Computed values

HSE06@PBE gives In_Al in Al2GaAs3 (space group Cm, monoclinic) (site fraction 1/10) a calculated largest gap near EF of 2.021 eV and a calculated energy of the lowest unoccupied state relative to the highest occupied state of 2.021 eV.